Calculated properties

According to DFT (PBE), the ZrN (B1) phase at N richness 0.5 has an average surface energy per unit area of 1.48 J m⁻² and a mean surface stress of 2.99 N/m. At the VASP (PBEsol) level, ordered fcc (L1_2) Co3Ta at a degree of Ta richness of 0.8 shows an average surface energy per unit area of 2.95 J m⁻², a work function spread of 473 meV and a mean surface stress of 2.26 N/m. According to Quantum ESPRESSO (PBE, unrelaxed), ZrRu (B2) at Ru richness 0.5 has an average surface energy per unit area of 2.08 J m⁻², a relative surface area of {100} faces of 21.7 % and an average work function of 3.36 eV. At the DFT code (PBE, five facets) level, ordered fcc (L1_2) Ir3Ti at a degree of Ti richness of 0.35 shows an average surface energy per unit area of 2.63 J m⁻², a percentage of dominant facets of 39.9 % and a work function spread of 399 meV. At the DFT (PBE) level, the TiRe (B2) phase at Re richness 0.2 shows an average surface energy per unit area of 1.64 J m⁻² and a mean surface stress of 0.0501 N/m. According to our DFT code (PBE, five facets), RuAl (B2) at Al richness 1 has an average surface energy per unit area of 1.37 J m⁻², a relative surface area of {100} faces of 89.6 %, a work function spread of 171 meV and a mean surface stress of -1.73 N/m. According to our DFT code (PBE, five facets), ordered fcc (L1_2) Ir3Nb at a degree of Nb richness of 0.15 has an average surface energy per unit area of 2.74 J m⁻², a work function spread of 183 meV and a mean surface stress of 2.59 N/m. At the DFT code (PBE, five facets) level, the TaC (B1) phase at C richness 0.8 shows an average surface energy per unit area of 1.59 J m⁻², a relative surface area of {100} faces of 100 %, a work function spread of 0 meV and a mean surface stress of 4.43 N/m. According to Quantum ESPRESSO (PBE, unrelaxed), the TaMo (B2) phase at Mo richness 0 has an average surface energy per unit area of 2.77 J m⁻² and a work function spread of 259 meV. At the DFT (PBE) level, ordered fcc (L1_2) Ir3Ta at a degree of Ta richness of 0.35 shows an average surface energy per unit area of 2.84 J m⁻² and a work function spread of 220 meV. According to DFT (PBE), the TaW (B2) phase at W richness 0.4 has an average surface energy per unit area of 2.59 J m⁻², a work function spread of 450 meV and a mean surface stress of 1.59 N/m. According to our DFT code (PBE, five facets), the RuGa (B2) phase at Ga richness 0.8 has an average surface energy per unit area of 1.26 J m⁻², a relative surface area of {100} faces of 59.8 %, a work function spread of 559 meV and a mean surface stress of -0.00620 N/m.